Calculated properties

crystal & system & functional & remark & result \\
\hline
a free-standing (001) film of 6 cation layers cut from polar orthorhombic (Pca21) ZrO2 & polar axis c, 1×2 cell, with 2 × (OH⁻ added on the positive face and H⁺ added on the negative face), doped with 2 Gd for Zr and 1 O vacancy per 53 Å² cell, dopants in the middle layers & PBEsol on r²SCAN+rVV10 geometries & not checked against measurements; the doped film is only metastable; includes a rearrangement of a face & E_sol (from bixbyite Gd₂O₃, releasing m-ZrO₂) -0.153 eV per Gd \\
a free-standing (111) film of 6 cation layers cut from cubic (fluorite, Fm-3m) CeO2 & 1×2 cell, bare, doped with 2 Gd for Ce and 1 O vacancy per 102 Å² cell, dopants in the second cation layer & LDA on r²SCAN+rVV10 geometries & not checked against measurements & solution energy (taking up bixbyite Gd2O3 and giving off fluorite CeO2) 0.137 eV per Gd; change in E_vac(dopant side) − E_vac(far side) due to doping -0.38 eV \\